First-principles data

Task: estimate the revPBE+D3(BJ) result for the (10-10) surface plane of hexagonal GaSe (gallium selenide) [No. 194] (film thickness 6.5 Å).
Answer: density of electronic states g(E) within roughly 0.2 eV on either side of the Fermi level 0.386 states/eV per atom

Task: estimate the DFT-PBE result for the (100) surface of IrCuAl4 [I422] (6.1 Å film).
Answer: density of electronic states g(E) within roughly 0.2 eV on either side of the Fermi level 0.403 states/eV per atom

Q: What does DFT (r2SCAN) give for the (11-20) surface plane of hexagonal CrMoCN [No. 187] (film thickness 5.5 Å) (remark: doubtful)?
A: The surface energy σ is 2.9 J/m2.

When bulk Ta2O5 (phase not stated) is measured, the band gap is 4.0 eV (approximate).
Q: What does HSE06@PBE give for the (100) surface plane of orthorhombic Ta2O5 (tantalum oxide) [No. 65] (film thickness 5.8 Å)?
A: The calculated electronic band gap is 4.1 eV.

Q: What does DFT-PBEsol give for Fe substituting for Ti in HfZr2TiO8 [I-4] (1 in 4)?
A: The substitution energy is 7.3 eV.

Q: What does DFT (LDA) give for the neutral aluminum vacancy (V_Al) in wurtzite AlN [No. 186] (supercell size: 36 atoms)?
A: The total spin magnetic moment of the cell is 3 Bohr magnetons and the maximum local spin moment is 0.527 Bohr magnetons.

Experimentally, Fe (δ, Im-3m) has a mean surface energy of 2.08 J/m² (polycrystal).
Task: estimate the PET-OMat-S (machine-learned potential) result for the (111) surface plane of alpha-Fe (film thickness 10.5 Å).
Answer: surface energy σ 2.8 J/m2

Q: What does DFT-PBE give for the (110) surface plane of tetragonal Ni2Au3Al3 intermetallic [No. 99] (film thickness 4.6 Å) (remark: doubtful: it includes the strain energy of another functional's geometry)?
A: The surface energy σ is 1.0 J/m2.

Task: estimate the hybrid DFT (HSE06) result for an atomically thin sheet of monoclinic ordered MoS1.5Se0.5 [No. 11] (number of layers: 1) (remark: doubtful).
Answer: ionization energy 5.9 eV

Task: estimate the PBE+D3(BJ) result for an atomically thin sheet of monoclinic VHfS4 (vanadium hafnium sulfide) [No. 10] (layer count 2).
Answer: work function Φ 5.9 eV

Q: What does DFT-PBE give for the (010) surface plane of monoclinic ordered In0.5Al0.5Sb [No. 8] (film thickness 5.7 Å) (remark: doubtful)?
A: The density of electronic states g(E) within roughly 0.2 eV on either side of the Fermi level is 0.299 states/eV per atom.

Q: What does DFT-PBEsol give for trigonal Ga3PAsSb [No. 156]?
A: The enthalpy of formation is -0.2 eV per atom.

Q: What does DFT-PBEsol give for the (001) surface plane of monoclinic Cu3Al2 intermetallic [No. 12] (film thickness 4.2 Å)?
A: The surface energy σ is 1.7 J/m2.

When BaS (cubic, Fm-3m) is measured, the electron affinity is 0.84 eV (800 K).
Task: estimate the DFT (r2SCAN) result for the (001) surface plane of B1 BaS (film thickness 19.3 Å).
Answer: CBM depth below vacuum 2.0 eV

Task: estimate the DFT (r2SCAN) result for the (101) surface plane of tetragonal Th2Al intermetallic [No. 140] (film thickness 13.5 Å).
Answer: nearest-neighbor distance averaged over all atoms 3.065 angstrom, slab thickness between the outermost nuclei 11.96 angstrom and smallest interatomic separation 2.810 angstrom

Q: What does DFT-PBE give for inverse perovskite Ba3PbO?
A: The enthalpy of formation is -1.4 eV per atom.

Q: What does PBE+D3(BJ) give for the (11-20) surface of InGaSbBi [R3m] (9.1 Å film)?
A: The ionization energy is 4.3 eV.

Q: What does PET-MAD-S 1.6 (machine-learned potential) give for the (0001) surface plane of α-Ga2O3 (film thickness 9.1 Å)?
A: The surface energy σ is 1.2 J/m2.

Task: estimate the LAK result for the neutral cobalt vacancy (V_Co) (site 3 of 3) in orthorhombic CoNiAl2 intermetallic [No. 44] (24-atom supercell, referenced to the pure elements) (remark: doubtful: it includes the strain energy of another functional's geometry).
Answer: ΔEf 1.1 eV

Q: What does DFT (LDA) give for the (001) surface plane of tetragonal LaC2 (film thickness 6.5 Å)?
A: The density of electronic states g(E) within roughly 0.2 eV on either side of the Fermi level is 0.300 states/eV per atom.

Task: estimate the revPBE result for the (100) surface plane of monoclinic Sc3In2AlN6 (scandium indium aluminum nitride) [No. 12] (film thickness 14.3 Å).
Answer: ionization energy 3.6 eV

Q: What does DFT-PBE give for Hf4CN3 [Pm-3m]?
A: The density of electronic states g(E) within roughly 0.4 eV on either side of the Fermi level is 0.263 states/eV per atom, the GH is 170.1 GPa, the VRH Young's modulus is 418.4 GPa, the ΔE_mix vs. Fm-3m HfN and Fm-3m HfC is -48.34 meV atom⁻¹, the Poisson's ratio νH in the Hill approximation is 0.230 and the longitudinal wave speed cL in a polycrystal is 6.032 km s⁻¹.

Q: What does DFT-PBE give for the (100) surface plane of Mn2AlB2 MAB phase (film thickness 5.8 Å)?
A: The density of electronic states g(E) within roughly 0.2 eV on either side of the Fermi level is 0.632 states/eV per atom, the spin polarisation near the Fermi level is 17.61 % and the maximum local spin moment is 2.567 Bohr magnetons.

Task: estimate the r2SCAN+rVV10 result for a neutral O vacancy (4-fold site) in In2Ge2O7 [Fd-3m] (44-atom cell, from the pure elements) (remark: doubtful: it includes the strain energy of another functional's geometry).
Answer: ΔEf 4.6 eV

Task: estimate the EAM (force field) result for orthorhombic Co2Ni2Cu intermetallic [No. 71].
Answer: GH 71.98 GPa and VRH Young's modulus 188.9 GPa

Task: estimate the vdW-DF-cx result for orthorhombic ordered Hf0.25Ti0.75Si2 [No. 21].
Answer: density of electronic states g(E) within roughly 0.4 eV on either side of the Fermi level 0.363 states/eV per atom

Q: What does DFT-PBE give for orthorhombic NaSc3HgSb2As2 [No. 35]?
A: The enthalpy of formation is -0.4 eV per atom.

Q: What does DFT-PBEsol give for the (010) surface plane of orthorhombic Li3AuS2 (lithium gold sulfide) [No. 72] (film thickness 16.9 Å)?
A: The surface energy σ is 0.6 J/m2.

Task: estimate the hybrid DFT (HSE06) result for a neutral gallium-on-selenium antisite (Ga_Se) in a sheet of ordered GaSe0.5S0.5 (supercell size: 32 atoms) (remark: doubtful).
Answer: ionization energy 5.7 eV

Task: estimate the HSEsol result for the (11-20) surface plane of rhombohedral InAlO3 (indium aluminum oxide) [No. 160] (film thickness 6.6 Å).
Answer: calculated electronic band gap 3.0 eV

Task: estimate the rSCAN result for an atomically thin sheet of ordered MoTe1.5Se0.5 (remark: doubtful: it includes the strain energy of another functional's geometry).
Answer: mixing energy relative to isostructural MoTe2 and MoSe2 sheets -18.32 meV atom⁻¹

Q: What does hybrid DFT (HSE06) give for the (010) surface plane of monoclinic Li2TaSbN4 [No. 12] (film thickness 4.6 Å) (remark: doubtful: the step to a band edge, which was taken from another method's bands, may not hold here)?
A: The work function Φ is 4.8 eV.